With hybrid DFT (HSE06), we obtain for NaAg5As2S8 (space group Pm) (remark: doubtful: it includes the strain energy of another functional's geometry) an Ag3AsS4–Na3AsS4 mixing energy (Pmn21 endmembers as reference) of -3.768 meV/atom.